Crystal & Space group & System & Functional & Result \\
\hline
CoCuTi2 & Imm2 & - & PBEsol & min. optical phonon freq. at Γ (imag. as negative) 102.8 1/cm \\
ordered ZrAl$_{0.5}$In$_{0.5}$ & Pmmm, No. 47 & - & HISS & min. optical phonon freq. at Γ (imag. as negative) 106.4 1/cm \\
W$_{2}$RuPt & P4/mmm, No. 123 & - & HSE06 & min. optical phonon freq. at Γ (imag. as negative) 107.8 1/cm \\
CaRu$_{2}$GeAs & I4mm, No. 107 & (100) plane strained biaxially by +0.5% & r2SCAN & min. optical phonon freq. at Γ (imag. as negative) 142.5 1/cm \\
TaNbGe & Fmmm & +1% uniaxial strain along [001] & r2SCAN & min. optical phonon freq. at Γ (imag. as negative) 77.79 1/cm \\
TiPtCu & P4/nmm, No. 129 & - & HSE06 & min. optical phonon freq. at Γ (imag. as negative) 95.34 1/cm \\
Ba$_{2}$N & P4/nmm, No. 129 & using the Ba$_{2}$O cell parameters & HSE06 & min. optical phonon freq. at Γ (imag. as negative) 28.56 1/cm \\
ordered K$_{2}$S$_{0.5}$Te$_{0.5}$ & R$\bar{3}$m, No. 166 & - & PET-OMat-S (machine-learned potential) & min. optical phonon freq. at Γ (imag. as negative) 54.03 1/cm; lattice thermal conductivity at room temperature, averaged over x, y and z 1.014 W/m-K; lattice contribution to the thermal conductivity normal to the c axis at room temperature 0.989 W/m-K; κ$_{L}$,c(300 K) 1.066 W/m-K; isotopically pure lattice thermal conductivity κ$_{pure}$ at room temperature, averaged over x, y and z 1.018 W/m-K \\